Computed values

At the HSE06 on r²SCAN geometries level, an O atom (bonded to 2 In and 1 Zn; 3.98 Å from the defect) at an O vacancy (charge +2; the missing O was bonded to 2 In, 1 Ga and 1 Zn; nearest metals Ga at 2.1 Å, In at 2.2 Å, In at 2.7 Å, Zn at 2.9 Å and Ga at 3.1 Å) in low-density amorphous structure of InGaZnO$_4$ at 4.75 grams per cubic centimetre (remark: such values missed their lab check; a learned potential made the glass; includes a lasting rearrangement of the glass) shows a ¹⁷O quadrupolar coupling constant C_Q of 5.33 MHz.